Simulation summary

r²SCAN+rVV10 gives SrSe (100) covered by Mo (100), lattice match 2 (remark: this method failed a lab check: work of separation) a W_sep of 1.24 J/m^2.

DFT (r2SCAN) gives Hf3Co on amorphous HfO2 (remark: a learned potential made the glass) a work function of the separated electrode of 3.53 eV and an unrelaxed W_sep of 3.80 J/m^2.

DFT (r2SCAN) predicts that MgHgSe2 (magnesium mercury selenide) [I-42d] has an optical dielectric constant calculated with r2SCAN of 6.52.

r²SCAN+rVV10 with HSE06 band edges gives the ScAlN2 (010) [wurtzite (10-10)]/Ca4Sb2O (001) heterojunction a valence-band offset (ScAlN2 minus Ca4Sb2O) of -2.00 eV and a conduction-band offset (ScAlN2 minus Ca4Sb2O) of 0.841 eV.

r²SCAN+rVV10 gives AlNbO4 (110) covered by LaRh2 (110) (remark: this method failed a lab check: work of separation) a W_sep of 1.69 J/m^2.

r²SCAN+rVV10 gives Fm-3m ZrO2(111) on P63mc GaN(10-10) a W_sep of 1.58 J/m^2, a shortest film–substrate distance of 1.93 Å and an interface dipole Δ of -0.163 eV.

r²SCAN+rVV10 with HSE06 band edges gives the cubic C (100)/Ba3SiO5 (001) heterojunction a valence-band offset (C minus Ba3SiO5) of 0.489 eV and a conduction-band offset (C minus Ba3SiO5) of 0.854 eV.

r²SCAN+rVV10 predicts that WC (10-10) covered by YRh2 (110) has a W_sep of 4.06 J/m^2, a shortest film–substrate distance of 1.99 Å and a contact potential difference (CPD) of -1.22 eV.